crystal	system	method	remark	result
H-terminated Si(100)-(2×1), one H per dimer atom	etch step (*Ge)(*Si)(*SiH)SiF + HF(g) → (*Ge)(*SiH)SiF2 + *SiH (HF breaking the Si-Si back bond; Ge in place of one of the site's Si neighbours), periodic surface cell, 1.18 nm² in area	transition-state theory on RPBE//r2SCAN+rVV10	r2SCAN+rVV10 missed its lab check on barriers	log10 of the rate of crossing the barrier in s⁻¹ (from the gas at 1 Torr, per free site, 25 °C) -21.7; log10 of the rate of crossing the barrier in s⁻¹ (from the gas at 1 Torr, per free site, 250 °C) -11.1; log10 of the rate of crossing the barrier in s⁻¹ (from the gas at 1 Torr, per free site, 600 °C) -5.3
α-cristobalite SiO$_{2}$(101) with 4.9 ≡Si-OH per nm² (one OH per surface Si bearing it)	etch step (*NH)3SiF + H2O(g) → (*NH)2SiF(OH) + *NH2 (H2O breaking the Si-N back bond; NH in place of three of the site's O neighbours), periodic surface cell, 1.63 nm² in area	transition-state theory on ωB97M-V//r2SCAN+rVV10 with a CCSD(T) cluster correction	r2SCAN+rVV10 missed its lab check on barriers	log10 of the rate of crossing the barrier in s⁻¹ (from the gas at 1 Torr, per free site, 25 °C) -15.1; log10 of the rate of crossing the barrier in s⁻¹ (from the gas at 1 Torr, per free site, 250 °C) -8.0; log10 of the rate of crossing the barrier in s⁻¹ (from the gas at 1 Torr, per free site, 600 °C) -4.1; log10 of the rate constant of crossing the barrier in s⁻¹ (from the adsorbed state, 25 °C) -14.5; log10 of the rate constant of crossing the barrier in s⁻¹ (from the adsorbed state, 250 °C) -3.1; log10 of the rate constant of crossing the barrier in s⁻¹ (from the adsorbed state, 600 °C) 2.9